First-principles data

crystal; symmetry; case; method; remark; result
WC; P-6m2; dissolved Zn, rich limits set by the pure elements or spontaneous vacancies, ignoring other compounds; RPBE on r²SCAN geometries; the same calculation in r2SCAN missed its lab check; "equilibrium activation energy Q for diffusion via W vacancies in the W-rich limit, measured from its lowest-energy site 8.56 eV; equilibrium activation energy Q for diffusion via C vacancies in the W-rich limit, measured from its lowest-energy site 6.03 eV; equilibrium activation energy Q for diffusion via W vacancies in the C-rich limit, measured from its lowest-energy site 8.15 eV; equilibrium activation energy Q for diffusion via C vacancies in the C-rich limit, measured from its lowest-energy site 7.25 eV"
CW2; P-31m; solute Mg atoms, element-rich limits at μ_i = μ_i(pure element) or where a vacancy formation energy reaches zero, other compounds neglected; RPBE on r²SCAN geometries; the same calculation in r2SCAN missed its lab check; "equilibrium activation energy Q for diffusion via W vacancies in the W-rich limit, measured from its lowest-energy site 4.50 eV; equilibrium activation energy Q for diffusion via W vacancies in the C-rich limit, measured from its lowest-energy site 4.45 eV"